Computed values

HSE06 gives Nb$_2$Sn$_3$S$_6$Se$_4$ [P3m1, no. 156] a calculated band gap of 0.00 eV.

r2SCAN predicts that Pd2Ga [C2/m] has a mean distance from the Ga site to its 12 nearest neighbours of 2.799 Å.

HSE06 gives Cd$_3$BeS$_2$Te$_2$ [Pm, no. 6] ((001)-plane biaxial strain: +0.75%) a longest distance from Te to its first shell of neighbours of 2.892 Å and a strain normal to the (001) plane of -0.534 %.

r2SCAN predicts that Pb2Hg2SSe3 [P3m1] has a hole mass (harmonic mean over directions) of 0.301 m_e.

HSE06 gives Na$_4$CdAs$_2$ [R$\bar{3}$m, no. 166] (+2.4% biaxial (0001) strain at constant perpendicular cell length) a mean electron effective mass of 0.16 electron masses.

PBEsol gives Os$_2$PO$_5$ [I4$_1$/amd, no. 141] (uniaxial strain ε = -3% along [001]) a density of states within about 0.4 eV of the Fermi level of 0.132 states/eV per atom and a uniaxial stress, positive in tension of -4.142 GPa.

PET-OMat-S (machine-learned potential) predicts that LaWO4 [I41/a] has an elastic constant C11 of 110.9 GPa, an elastic constant C12 of 159.9 GPa, an elastic constant C13 of 55.33 GPa, an elastic constant C33 of 132.9 GPa and an elastic constant C44 of 23.03 GPa.

MACE-MPA-0 (machine-learned potential) predicts that La$_2$NiPdZn [Imm2, no. 44] has a shear modulus (Hill average) of 18.02 GPa, a Young's modulus (Hill average) of 49.49 GPa, a Poisson's ratio (Hill average) of 0.373, a longitudinal speed of sound in a polycrystal of 3.413 km/s, a transverse speed of sound in a polycrystal of 1.535 km/s and an elastic Debye temperature of 183.8 K.

HSE06+D3 gives carbon monoxide [Pnma, no. 62] (1 GPa) a volume of 18.4 Å³ per atom.

PBEsol predicts that CrFe$_4$Rh [F$\bar{4}$3m, no. 216] ((001)-plane biaxial strain: +1.5%) (remark: doubtful) has a volume of 11.7 Å³ per atom.

LDA predicts that NiCu [Pm$\bar{3}$m, no. 221] has a density of states within about 0.2 eV of the Fermi level of 1.778 states/eV per atom, a mean Fermi velocity of 1.738 10⁵ m/s, a spin polarisation near the Fermi level of -25.55 % and a largest spin moment on one atom of 0.120 μB.

LDA gives BaB$_2$F$_8$ [P$\bar{3}$m1, no. 164] (remark: doubtful: it includes the strain energy of another functional's geometry) a formation energy of -3.41 eV per atom.